First-principles data

According to r2SCAN meta-GGA, a neutral arsenic monovacancy (site 2 of 2) in TiP-type ZrAs in P6₃/mmc, #194 (32-atom host supercell, As-rich regime) has a defect formation energy of 4.0 eV. According to GGA-PBE, a neutral tellurium monovacancy (next to 6 Ge) in ScGe₂SbTe₅ in P3m1, #156 (36 atoms per supercell, pure elements as reference) (remark: doubtful: it includes the strain energy of another functional's geometry) has a defect formation energy of 2.3 eV. According to GGA-PBEsol, a neutral lithium monovacancy in B1 LiCl (32-atom host supercell, Li-rich regime) has a defect formation energy of 4.8 eV. According to PET-MAD-S 1.6 (machine-learned potential), HfTi₂N₃ in Immm, #71 has an energy of formation of -2.0 eV/atom. At the DFT-LDA level, the (311) surface of Au in Fm-3m (12.5 Å film) (remark: doubtful: it includes the strain energy of another functional's geometry) shows a surface energy of 1.4 J/m2. In the lab, Au (Fm-3m) shows a mean surface energy of 1.41 J/m² (at melting point, in vacuum, zero creep). According to GGA-PBEsol, the (11-20) surface of NiAs-type IrSn in P63/mmc (8.1 Å film) (remark: doubtful) has a density of states within about 0.2 eV of the Fermi level of 0.664 states/eV per atom. At the GGA-PBEsol level, a neutral platinum monovacancy in PtSeTe in P3m1, #156 (27-atom host supercell) shows a mean outward shift of the defect site's first shell of neighbours of 0.027 Å and a largest shift of a host atom of 0.111 Å. At the rev-vdW-DF2 level, a sheet of SnGeSe2 in Pmc21 (3 layers) (remark: doubtful) shows an electron affinity of 3.5 eV. At the r2SCAN meta-GGA level, Pd substituting for Cu (next to 4 Cu and 8 Ni) in Ni4MnCu3 in I4/mmm (16.7% Pd) (remark: doubtful) shows a density of states within about 0.4 eV of the Fermi level of 0.748 states/eV per atom and a spin polarisation near the Fermi level of -51.27 %. According to PBE+D3(BJ), a 2D sheet of alpha-SnO (layer number N = 1) has an ionization energy of 5.4 eV. When SnO (P4/nmm) is measured, the ionisation energy is 4.65 eV (film, p-type, measured in air, photoelectron spectroscopy in air). According to r2SCAN meta-GGA, Zr₃C₂N(101̄0) in P3̄1m, #162 (9.7 Å thick) (remark: doubtful: it includes the strain energy of another functional's geometry) has a surface energy of 2.8 J/m2. At the rev-vdW-DF2 level, neutral tellurium on the gallium site in Ge₂SbGaTe₅ in P3m1, #156 (36-atom host supercell) shows a mean outward shift of the defect site's first shell of neighbours of 0.132 Å and a largest shift of a host atom of 0.189 Å. At the r2SCAN meta-GGA level, a lithium substitutional on silver in CuPt-type PtAg (x_Li = 12.5%) shows a lattice constant a of 2.787 Å, a lattice constant c of 14.08 Å, a mean distance from the doped site to its 12 nearest neighbours of 2.799 Å and a change in volume per atom of -1.621 %. According to WC, Sr₂Pt₃O₈ in R3̄m, #166 has a hole mass (harmonic mean over directions) of 1.997 m_e. At the GGA-PBE level, neutral hydrogen in an interstitial position in ordered LiTa₀.₅Nb₀.₅O₃ in R3, #146 (40 atoms per supercell, pure elements as reference) (remark: doubtful: it includes the strain energy of another functional's geometry) shows a defect formation energy of 1.3 eV. According to PET-OMat-S+D3(BJ) (machine-learned potential), Na₂PdC₂(112̄0) in P3̄m1, #164 (8.9 Å thick) has a surface energy of 0.6 J/m2.